Simulation summary

| Crystal | Symmetry | Case | Theory | Remark | Result |
|---|---|---|---|---|---|
| Ag$_2$ZnSnTe$_4$ | I$\bar{4}$, tetragonal | Ag vacancy defect ($\mathrm{Vac_{Ag}}$), site at 0 0 0, multiplicity 2, Wyckoff letter a | r2SCAN+rVV10 with HSE06 band edges | - | transition level above valence band (0/-1) 0.04 eV; transition level below conduction band (0/-1) 0.84 eV |
| half-Heusler MgPtSb(100) slab | - | outermost layer Pt, subsurface MgSb and, on the other side, outermost layer MgSb, subsurface Pt | r²SCAN | - | mean surface energy 1.18 J/m²; mean tensile surface stress averaged over directions 0.2 N/m |
| BaZn$_3$V$_2$O$_8$(OH)$_2$ | R$\bar{3}$m, rhombohedral | substitutional K impurity at the Ba site ($\mathrm{K_{Ba}}$) | DD-RSH-CAM | further charges may be stable; By its imaginary polar vibration the perfect crystal would distort at 0 K, and these numbers are for the undistorted form | transition level above valence band (+1/-1) 0.61 eV; transition level below conduction band (+1/-1) 6.06 eV |
| TlPaI$_6$ | C2/m, monoclinic | - | r2SCAN+rVV10 | - | formation energy -1.0 eV per atom |